First-principles data

Calculations on the etch step (*Si)3SiF + HF(g) → (*Si)2SiF2 + *SiH (HF breaking the Si-Si back bond) on mono-H-terminated Si(111), one H per top-layer Si (simulation cell with a 1.15 nm² cross-section parallel to the surface) with transition-state theory on rev-vdW-DF2//r²SCAN+rVV10 (remark: r2SCAN+rVV10 missed its lab check on barriers) yield a log10 r (r in s⁻¹ per free site) from the gas phase at 1 Torr, 25 °C of -20.6, a log10 r (r in s⁻¹ per free site) from the gas phase at 1 Torr, 250 °C of -10.5, a log10 r (r in s⁻¹ per free site) from the gas phase at 1 Torr, 600 °C of -5.0, a log10 of the first-order rate constant in s⁻¹ for reaction of the adsorbed reactant at 25 °C of -15.4 and a log10 of the first-order rate constant in s⁻¹ for reaction of the adsorbed reactant at 250 °C of -3.7.

With transition-state theory on rev-vdW-DF2//r²SCAN+rVV10, we obtain for the reaction O-SiMe3* + H → O-SiMe2(CH2)* + H2 (hydrogen abstraction by a radical; following O-H* + SiMe3(NMe2) → O-SiMe3* + HNMe2; the grafted Si is bonded to one O of the surface) on hydroxylated α-cristobalite SiO2(101) with 4.9 single silanols per nm² (cell cross-section 1.63 nm² parallel to the surface) (remark: not checked against measurements) a log10 r (r in s⁻¹ per free site), from the gas phase at 1 Torr and 100 °C of 4.6, a log10 r (r in s⁻¹ per free site), from the gas phase at 1 Torr and 200 °C of 4.8, a log10 r (r in s⁻¹ per free site), from the gas phase at 1 Torr and 300 °C of 4.9 and a log10 r (r in s⁻¹ per free site), from the gas phase at 1 Torr and 400 °C of 5.0.